Computed values

| crystal | case | functional | work function [eV] |
|---|---|---|---|
| TiNiSi-type TiPtGe(001) slab | 3.7-Å-thick slab | DFT-PBEsol | 4.0 |